Within rev-vdW-DF2, the reaction Rh(CH2CHCHCH2)(Cp)* + H* → Rh(CH2CHCHCH2)* + CpH* on Rh(111) precovered with 12.7 H per nm² (slab cell with a surface area of 1.57 nm²) (remark: this method missed its lab check on clean surfaces' barriers; an adsorbate's ring lies on the surface, and has nearly left its metal; an adsorbed state may be short-lived; the barrier may be too low, as DFT didn't follow the whole path) is found to have an activation barrier with respect to the separately adsorbed reactants of 0.75 eV.